First-principles data

CoLa2CaO6 (space group P-1) by r2SCAN+U → conduction-band effective mass 12.00 m0
SnIn3Na3S8 (space group R-3m) by r2SCAN → conduction-band effective mass 0.51 m0
Cd2CuTeO6 (space group C2/m) by r2SCAN → conduction-band effective mass 0.92 m0
Na2C3O2 (space group C2/c) by r2SCAN → conduction-band effective mass 2.70 m0
thallous oxalate (Tl2C2O4) (space group P21/c) by r2SCAN → conduction-band effective mass 1.90 m0
TiLiKS3 (space group C2/c) by r2SCAN → conduction-band effective mass 1.70 m0
AgLuSe2 (space group P212121) by r2SCAN → conduction-band effective mass 0.80 m0
K2Yb2BiP (space group P4mm) by r2SCAN+rVV10 → conduction-band effective mass 0.84 m0
Ti2Ca2SrO7 (space group P42/mnm) by r2SCAN → conduction-band effective mass 0.72 m0
Sr3O5C (space group I4/mcm) by r2SCAN → conduction-band effective mass 2.30 m0
copper zinc tin sulphide (Cu2ZnSnS4) (space group P-42c) by r2SCAN → conduction-band effective mass 0.14 m0
K3HgN5O11 (space group Pnma) by r2SCAN → conduction-band effective mass 32.00 m0
Rb4Be3O5 (space group C2/c) by r2SCAN → conduction-band effective mass 0.46 m0
MnKH2BP2O9 (space group P21/c) by r2SCAN+U → conduction-band effective mass 0.55 m0
Zn2TbPN4 (space group I-42m) by r2SCAN → conduction-band effective mass 0.33 m0
PuLaTl2S4 (space group P2/m) by r2SCAN+rVV10 → conduction-band effective mass 7.70 m0
Na2Ca2NpO6 (space group C2/m) by r2SCAN → conduction-band effective mass 22.00 m0
Ca(SCN)2·2H2O (space group Pnma) by r2SCAN+rVV10 → conduction-band effective mass 2.70 m0
C11H14N2OS (space group P-1) by r2SCAN+rVV10 → conduction-band effective mass 15.00 m0
AlYGeO5 (space group Pbam) by r2SCAN → conduction-band effective mass 0.52 m0
CrBa5N5 (space group C2/m) by r2SCAN+rVV10 → conduction-band effective mass 1.50 m0
C13H9F2NO (space group P-1) by r2SCAN+rVV10 → conduction-band effective mass 10.00 m0
SrCm2O4 (space group Cmcm) by r2SCAN → conduction-band effective mass 0.80 m0
FeLiCsS2 (space group Cmme) by r2SCAN → conduction-band effective mass 4.70 m0
Sn3I4Br2 (space group P-3m1) by r2SCAN+rVV10 → conduction-band effective mass 0.46 m0
ThS2Cl2 (space group C2/m) by r2SCAN+rVV10 → conduction-band effective mass 1.30 m0
Ba3UN4 (space group Fmm2) by r2SCAN → conduction-band effective mass 4.80 m0
TiSrGe2O7 (space group C2) by r2SCAN → conduction-band effective mass 7.80 m0
C10H14MnN8O2 (space group P-1) by r2SCAN+rVV10 → conduction-band effective mass 38.00 m0
K2AgRhBr6 (space group P-3m1) by r2SCAN+rVV10 → conduction-band effective mass 1.00 m0
Nb3O7Cl (space group Pnma) by r2SCAN → conduction-band effective mass 0.78 m0
PaGa2Br6 (space group R-3) by r2SCAN+rVV10 → conduction-band effective mass 9.00 m0